formula & symmetry & case & theory & remark & result & experimental value \\
\hline
CsScCdBr$_{6}$ & P312 & - & PET-MAD-S 1.6 (machine-learned potential) & - & elastic constant C$_{44}$ 6.11 GPa; Poisson's ratio from the Hill-averaged bulk and shear moduli 0.344; polycrystalline P-wave velocity 2.632 km/s; aggregate shear-wave velocity V$_{S}$ 1.283 km/s; θ$_{D}$ from the mean sound velocity 126.8 K & - \\
HfVBr6 & P-31m & - & HISS & - & net magnetic moment μ 0.00 Bohr magnetons per atom & - \\
NbW$_{2}$Mo & Fm$\bar{3}$m & - & PBEsol+DMFT & - & max. long-lived d moment (PM state) 0.000 μB; maximum instantaneous local moment of a d shell 1.736 μB; quasiparticle mass enhancement 1/Z 1.039 & - \\
SrTiNb2O8 & C2/m & - & HSE12s & - & θ$_{D}$ from the mean sound velocity 379.6 K & - \\
InAl2P3 & P3m1 & at 3 GPa & PET-OMAD-S (machine-learned potential) & - & average lattice thermal conductivity at 300 K 27.30 W m⁻¹ K⁻¹; lattice contribution to the thermal conductivity normal to the c axis at 300 K 32.55 W m⁻¹ K⁻¹; c-axis lattice thermal conductivity at 300 K 16.79 W m⁻¹ K⁻¹; Tr(κ$_{L}$)/3 at 300 K with zero isotopic mass variance 27.34 W m⁻¹ K⁻¹ & - \\
manganese ditelluride (MnTe$_{2}$) & P$\bar{3}$m1 & - & r2SCAN+rVV10 & - & net magnetic moment μ 1.04 Bohr magnetons per atom & - \\
GaAl$_{5}$P$_{3}$As$_{3}$ & Pmm2 & - & DFT (PBEsol) & - & harmonic average of the effective mass of holes over crystal directions 0.334 m₀; G$_{H}$ 43.32 GPa; polycrystalline Young's modulus (Hill) 109.9 GPa; Poisson's ratio from the Hill-averaged bulk and shear moduli 0.268; estimated Vickers hardness (empirical correlation) 6.541 GPa & - \\
SrZn$_{4}$ & I4/mmm & - & r2SCAN+rVV10 & - & average volume per atom 19.1 Å^3/atom & - \\
ZrSc$_{3}$Mo$_{6}$Cr$_{2}$ & R3m & - & MACE-MPA-0 (machine-learned potential) & - & elastic constant C$_{44}$ 51.03 GPa; Poisson's ratio from the Hill-averaged bulk and shear moduli 0.321; polycrystalline P-wave velocity 5.574 km/s; aggregate shear-wave velocity V$_{S}$ 2.865 km/s; θ$_{D}$ from the mean sound velocity 368.6 K & - \\
Al$_{3}$As$_{2}$Sb & I$\bar{4}$m2 & (110) plane strained biaxially by +2.25% & DFT (r2SCAN) & - & cell length a 4.139 angstrom; c lattice constant 17.91 angstrom; crystallographic density D$_{x}$ 3.820 g cm⁻³; average nearest-neighbour interatomic distance 2.529 angstrom; d$_{min}$(Sb–first shell) 2.646 angstrom; longest Sb–X distance (X = first-shell neighbor) 2.646 angstrom & - \\
CuNiGe$_{3}$O$_{8}$ & Cm & (100) plane strained biaxially by -2.25%, remaining dimensions unchanged & DFT (PBEsol) & doubtful: two programs disagree under PBEsol & ΔE vs. the undeformed cell 15.86 meV/atom & - \\
WMoSe$_{2}$S$_{2}$ & P1 & - & HSE06+D3(BJ) & - & bulk elastic modulus 73 GPa & - \\
Mg$_{3}$SSe$_{2}$ & Immm & (001) plane strained biaxially by +1% & PET-OMat-S (machine-learned potential) & - & ΔE vs. the undeformed cell 1.646 meV/atom; avg. in-plane stress (+ = tension) 1.304 GPa & - \\
LaMnBiO$_{6}$ & P312 & - & MS0 & not the ground state & average volume per atom 13.9 Å^3/atom & - \\
Cu$_{3}$CdZn$_{2}$Te$_{6}$ & P3m1 & - & PBEsol+DMFT & - & max. long-lived d moment (PM state) 0.006 μB; maximum instantaneous local moment of a d shell 0.261 μB; quasiparticle mass enhancement 1/Z 1.001 & - \\
BaRaSe2 & P4/mmm & 1 + 1 superlattice & DFT (r2SCAN) & - & static dielectric constant κ 12.8 & - \\
4H-zinc sulphide & P6$_{3}$mc & - & HSE12 & - & computed VBM–CBM gap 3.80 eV & band gap 3.85 eV (4H) \\
WMo$_{2}$O$_{8}$ & P$\bar{3}$m1 & (0001) plane strained biaxially by -1.5% & r2SCAN+rVV10 & - & cell length a 5.552 angstrom; c lattice constant 6.199 angstrom; crystallographic density D$_{x}$ 5.054 g cm⁻³; average nearest-neighbour interatomic distance 1.785 angstrom; d$_{min}$(O–first shell) 1.717 angstrom; longest O–X distance (X = first-shell neighbor) 1.918 angstrom & - \\
CoMn2Ni & P4/mmm & - & DFT (PBEsol) & not the ground state & formation energy per atom 0.02 eV per atom & - \\
Sr$_{6}$SiGeO$_{2}$ & Imm2 & at 1.5 GPa & revPBE0 & - & average volume per atom 25.3 Å^3/atom & - \\
CsGdS$_{2}$ & P6$_{3}$/mmc & - & DFT (r2SCAN) & - & lowest Γ-point phonon frequency excluding acoustic modes (imaginary reported as negative) 35.97 cm^-1 & - \\
W$_{6}$PtAg & Pm$\bar{3}$ & - & PET-OMAD-S (machine-learned potential) & - & bulk elastic modulus 286 GPa & - \\
AgGa$_{3}$As$_{2}$Se$_{2}$ & P$\bar{4}$m2 & - & DFT (PBEsol) & - & lowest Γ-point phonon frequency excluding acoustic modes (imaginary reported as negative) 33.00 cm^-1 & - \\
BaMnNiAs$_{2}$ & F222 & - & DFT (LDA) & - & net magnetic moment μ 0.51 Bohr magnetons per atom & - \\
Heusler HfPd$_{2}$Sn & - & using the TiPd$_{2}$Sn cell parameters & WC & - & mean density of states in a window of roughly ±0.2 eV centred on E$_{F}$ 0.379 states/eV per atom; average v$_{F}$ 5.555 10⁵ m/s & - \\
ScZrRuCo & F-43m & - & PET-OMat-S (machine-learned potential) & - & bulk elastic modulus 144 GPa & - \\
tetragonal SiS2 & I-42d & -0.8% biaxial strain in the (001) plane & MS-PBEl & - & ΔE vs. the undeformed cell 0.338 meV/atom; avg. in-plane stress (+ = tension) -0.232 GPa & - \\
CaCo$_{2}$SiP & I4mm & - & DFT (LDA) & - & mean density of states in a window of roughly ±0.2 eV centred on E$_{F}$ 0.584 states/eV per atom & - \\
tantalum diboride (TaB$_{2}$) & R$\bar{3}$m & - & DFT (PBEsol) & - & elastic constant C$_{13}$ 123.5 GPa; elastic constant C$_{33}$ 732.6 GPa; elastic constant C$_{44}$ 212.0 GPa; Poisson's ratio from the Hill-averaged bulk and shear moduli 0.224; polycrystalline P-wave velocity 6.838 km/s; aggregate shear-wave velocity V$_{S}$ 4.080 km/s & - \\
Hf$_{2}$NbS$_{3}$Te$_{3}$ & P3m1 & - & rVV10 & - & elastic constant C$_{33}$ 46.53 GPa; elastic constant C$_{44}$ 11.87 GPa; Poisson's ratio from the Hill-averaged bulk and shear moduli 0.243 & - \\
Re3S5Se & P3m1 & - & rVV10 & - & mean density of states in a window of roughly ±0.2 eV centred on E$_{F}$ 1.089 states/eV per atom & - \\
CaNi$_{4}$O$_{8}$ & R$\bar{3}$m & - & mBEEF & - & net magnetic moment μ 0.15 Bohr magnetons per atom & - \\